[PBE+D3(BJ)] BiSbSeTe2 [Cm]: energy relative to the P21/m order = 1.269 meV/atom